Calculated properties

Formula, Symmetry, System, Method, Result
Ag₂In₂NF, P4mm, P = 10 GPa, r²SCAN, D(E) averaged from about 0.2 eV below to about 0.2 eV above E_F 0.125 states/eV per atom
Ta4Nb4As3P5, Pm, -0.8% uniaxial strain along [100], WC, D(E) averaged from about 0.4 eV below to about 0.4 eV above E_F 0.237 states/eV per atom